* Ta4CoNi in I422: DFT-PBE density of states within about 0.4 eV of the Fermi energy 0.917 states/eV per atom, mixing enthalpy with respect to I4/mcm Ta2Co and I4/mcm Ta2Ni -3.664 meV/atom
* Li2Ga in Cmcm: DFT (r2SCAN) density of states within about 0.4 eV of the Fermi energy 0.224 states/eV per atom